DFT results

Q: What does learned potential, on a structure that it relaxed and DFT didn't give for IrB (100) [Cmcm]?
A: The ΔE_Si* (MLFF energy and relaxation, not DFT-relaxed) is 0.61 eV.